First-principles data

Formula, Symmetry, Method, Net magnetic moment [μB/atom], lab value
V2IrPd5, "Amm2, no. 38", r2SCAN, 0.00, -
Ni17S18, R-3m, r2SCAN, 0.04, -
MnAuSb, "F-43m, no. 216", r2SCAN, 0.00, -
BiCu2O2(PO4), "Pnma, no. 62", r2SCAN+U, 0.00, -
RaSrCu3AmO7, "Pmm2, no. 25", r2SCAN+U, 0.00, -
Ti2MnGa, P4/mmm, r2SCAN, 0.38, -
Pt2RhO6, "C2/m, no. 12", r2SCAN+rVV10, 0.00, -
Na5Co3F14, "P21/c, no. 14", r2SCAN+U, 0.18, "Na5Co3F14 (chiolite type, P4/mnc): saturation moment per atom = 0.141 μB"
NbNi3Pd2, "Cmmm, no. 65", r2SCAN, 0.00, -
Cs2OsO3, P63/mmc, r2SCAN+rVV10, 0.00, -
Cu2(SO4)3, "R-3, no. 148", r2SCAN, 0.24, -
HgMnTc2O8, "P-3m1, no. 164", r2SCAN+U+rVV10, 0.00, -
MnTl2SiPo4, I-42m, r2SCAN+rVV10, 0.00, -
Th3Ga2, P4/mbm, r2SCAN, 0.25, -
MoCrFe, R-3m, r2SCAN, 0.46, -
Cs4KPu3Cl12, "Im-3m, no. 229", r2SCAN+rVV10, 0.85, -